Q: What does PBE+D3(BJ) give for Ag2ClI (P4mm)?
A: The cell volume per atom is 25.2 A^3/atom.